DFT results

We ran ωB97M-V//ωB97X-D3(BJ) on the gas-phase dissociation GaCpMe → GaMe + Cp (remark: not checked against measurements) and found that its BDE(0 K) is 1.17 eV. We ran ωB97M-V//ωB97X-D3(BJ) on the gas-phase dissociation Ru(PhEt)(C4H6) → Ru(PhEt) + 1,3-C4H6 (PhEt: ethylbenzene, ligand: butadiene) (remark: not checked against measurements) and found that its BDE(0 K) is 3.44 eV. When the unimolecular decomposition of SnBr₂I(g) to SnBr₂(g) and I(g) is calculated with CCSD(T)//ωB97X-D3(BJ) (remark: not checked against measurements), the BDE(0 K) is 0.78 eV. We ran ωB97M-V//ωB97X-D3(BJ) on the gas-phase dissociation InBr3(NCMe) → InBr3 + MeCN (NCMe: acetonitrile) (remark: not checked against measurements) and found that its BDE(0 K) is 0.86 eV. When the unimolecular decomposition of C₃F₆(g) to CF₂CFCF₂(g) and F(g) (parent molecule: hexafluoropropene) is calculated with PBE0-D3(BJ)//ωB97X-D3(BJ) (remark: not checked against measurements), the BDE(0 K) is 4.80 eV. We ran CCSD(T)//ωB97X-D3(BJ) on bond scission in a free SnF(NH₂)₂ molecule to form SnF(NH₂) and NH₂ (remark: not checked against measurements) and found that its BDE(0 K) is 1.10 eV. We ran PBE0-D3(BJ)//ωB97X-D3(BJ) on the unimolecular decomposition of BF₂(OH₂)(g) to BF(OH₂)(g) and F(g) (remark: not checked against measurements; a ligand is only loosely held, with no true bond) and found that its BDE(0 K) is 5.24 eV. We ran r2SCAN-D4//ωB97X-D3(BJ) on the unimolecular decomposition of SiCl₂I(g) to SiClI(g) and Cl(g) (remark: not checked against measurements) and found that its BDE(0 K) is 3.18 eV. When the unimolecular decomposition of SnFBr₃(g) to SnBr₃(g) and F(g) is calculated with r2SCAN-D4//ωB97X-D3(BJ) (remark: not checked against measurements), the BDE(0 K) is 4.46 eV. We ran r2SCAN-D4//ωB97X-D3(BJ) on the gas-phase dissociation dmbd → CH3C(CH2)CCH2 + CH3 (parent molecule: 2,3-dimethyl-1,3-butadiene) (remark: not checked against measurements) and found that its BDE(0 K) is 3.42 eV. When the gas-phase dissociation SiF2(NHMe) → SiF2 + NHMe is calculated with PBE0-D3(BJ)//ωB97X-D3(BJ) (remark: not checked against measurements), the BDE(0 K) is 2.36 eV. We ran r2SCAN-D4//ωB97X-D3(BJ) on bond scission in a free AuCl(PF₃) molecule to form AuCl and PF₃ (remark: not checked against measurements) and found that its BDE(0 K) is 2.65 eV. When the gas-phase dissociation SiBr(NMe2)2 → SiBr(NMe2) + NMe2 is calculated with ωB97M-V//ωB97X-D3(BJ) (remark: not checked against measurements), the BDE(0 K) is 1.82 eV. When the gas-phase dissociation SiI(OMe)2 → SiI(OMe) + OCH3 is calculated with r2SCAN-D4//ωB97X-D3(BJ) (remark: not checked against measurements), the BDE(0 K) is 2.99 eV. We ran B2GP-PLYP-D3(BJ)//ωB97X-D3(BJ) on the gas-phase dissociation YMe2 → YMe + CH3 (remark: not checked against measurements) and found that its BDE(0 K) is 2.32 eV. When the gas-phase dissociation TaO2I → TaO2 + I is calculated with r2SCAN-D4//ωB97X-D3(BJ) (remark: not checked against measurements), the BDE(0 K) is 3.19 eV.